formula  theory  remark  result
the reaction Zr(CH3)* + H* → Zr* + CH4* on Si-terminated ZrSi2(021) (axes c < a < b)  harmonic transition-state theory on r²SCAN+rVV10//rev-vdW-DF2  the same calculation in rev-vdW-DF2 missed its lab check on barriers; only an estimate, as no saddle converged  200 °C forward rate constant per site at unit coverages, log10(k/s⁻¹) 1.1; 300 °C forward rate constant per site at unit coverages, log10(k/s⁻¹) 3.0; 400 °C forward rate constant per site at unit coverages, log10(k/s⁻¹) 4.4; log10 of the backward rate constant in site⁻¹ s⁻¹ at 300 °C and unit coverages 6.6
reaction (Cp)* → cyclo[CCHCHCHCH]* + H* on Si/Ti-terminated C54-TiSi2(131) (axes a < b < c)  harmonic transition-state theory on r²SCAN+rVV10//rev-vdW-DF2  the same calculation in rev-vdW-DF2 missed its lab check on barriers  log10 of the forward rate constant in s⁻¹ at 200 °C -2.1; log10 of the forward rate constant in s⁻¹ at 300 °C 0.5; log10 of the forward rate constant in s⁻¹ at 400 °C 2.3; log10 of the backward rate constant in site⁻¹ s⁻¹ at 300 °C and unit coverages 1.2
decomposition of the PH adsorbate to H and P adatoms on mixed Co/Si-terminated CoSi₂(110)  harmonic transition-state theory on optB88-vdW//rev-vdW-DF2  the same calculation in rev-vdW-DF2 missed its lab check on barriers  log10 of the forward rate constant in s⁻¹ at 200 °C 11.3; log10 of the forward rate constant in s⁻¹ at 300 °C 11.7; log10 of the forward rate constant in s⁻¹ at 400 °C 12.0; log10 of the backward rate constant in site⁻¹ s⁻¹ at 300 °C and unit coverages 8.6
reaction Hf(N(CH3)2)2(NH2)(Cp)* → Hf(N(CH3)2)2Cp(NH)* + H* on Hf/N-terminated HfN(100)  harmonic transition-state theory on rev-vdW-DF2  this method missed its lab check on barriers; the barrier may be too low, as DFT didn't follow the whole path  log10 of the forward rate constant in s⁻¹ at 200 °C 5.4; log10 of the forward rate constant in s⁻¹ at 300 °C 6.8; log10 of the forward rate constant in s⁻¹ at 400 °C 7.8; log10 of the backward rate constant in site⁻¹ s⁻¹ at 300 °C and unit coverages 0.2